First-principles data

Li3VS3Se (R3m) was studied in HSE06, where its average electron effective mass equals 2.08 m₀.
Zn substituting for Ti in C15 TiCo2 (Fd-3m) (1 in 8) was studied in HSE06, where its electronic density of states near the Fermi level (within about 0.4 eV) equals 0.805 states/eV per atom.
Within HSE06, a (100)-oriented surface of tetragonal LaPt₂B₂C (I4/mmm) (7.7 Å thick film) is found to have an electronic density of states near the Fermi level (within about 0.2 eV) of 0.348 states/eV per atom.
monoclinic Ti₈MnWCo₂ (C2/m) was studied in MACE-MPA-0 (machine-learned potential), where its Hill-averaged shear modulus GH equals 47.58 GPa, its E_VRH equals 128.9 GPa, its max. Γ phonon freq. (computed cell) equals 265.1 cm-1, its Poisson's ratio from the Hill-averaged bulk and shear moduli equals 0.354, its vL (polycrystal) equals 5.518 km/s and its polycrystalline transverse sound velocity equals 2.622 km/s.
Within MACE-MPA-0 (machine-learned potential), the neutral oxygen interstitial (Oᵢ) in monoclinic Y₂Zn₅Si (P2₁/m) (32-atom supercell, referenced to the pure elements) is found to have a formation energy of -3.68 eV.
Within PBEsol+DMFT, a (110)-oriented surface of tetragonal CoPt₂ (I4/mmm) (5.7 Å thick film) is found to have a largest persistent d-electron local moment in the paramagnet of 1.846 Bohr magnetons and a largest equal-time local magnetic moment of any d shell of 2.017 Bohr magnetons.
A (110)-oriented surface of rock-salt GaTe (Fm3̄m) (8.2 Å thick film) was studied in r2SCAN, where its electronic density of states near the Fermi level (within about 0.2 eV) equals 0.372 states/eV per atom.
Within PBEsol, V3MnO8 (C2) (remark: not the ground state) is found to have an electronic density of states near the Fermi level (within about 0.4 eV) of 0.344 states/eV per atom, a spin polarization near the Fermi level of -28.68 % and a maximum site-projected spin moment of 3.635 Bohr magnetons.
The (10-10) surface of Rb2LiRhBr6 (P-3m1) (12.6 Å film) was studied in HSE12s+SOC, where its theoretical smallest valence-to-conduction band gap at the same k-point equals 3.339 eV.
Within r2SCAN, orthorhombic YAgZrS₄ (Imma) is found to have a reciprocal of the direction-averaged inverse hole effective mass of 0.443 m₀ and a median energy of optical transitions of 4.727 eV.
Neutral palladium on the zinc site (PdZn) (site 2 of 3) in tetragonal La₂Pd₃Zn₄Al (P4̄m2) (30-atom simulation cell) was studied in PBEsol, where its electronic density of states near the Fermi level (within about 0.4 eV) equals 0.529 states/eV per atom.
Ni2CuTe6 (C2/m) was studied in HSE06+D3(BJ), where its formation energy per atom equals -0.23 eV/atom.
Within PBEsol, a neutral Sb vacancy (4-fold site) in BaPt2Sb2 (C2/m) (40-atom cell) is found to have an electronic density of states near the Fermi level (within about 0.4 eV) of 0.484 states/eV per atom.
trigonal Ni₉Pb₂Ge (P3̄m1) was studied in HSE06 (remark: doubtful: it includes the strain energy of another functional's geometry), where its formation energy per atom equals 0.03 eV/atom.
The neutral zinc vacancy (VZn) in tetragonal Ta₄Ru₅Zn (P4/mmm) (40-atom simulation cell) was studied in PBEsol, where its electronic density of states near the Fermi level (within about 0.4 eV) equals 0.812 states/eV per atom.
Within r²SCAN+D3(BJ), a sheet of InGaSTe (P-3m1) (2 layers) is found to have an electron affinity χ of 4.42 eV.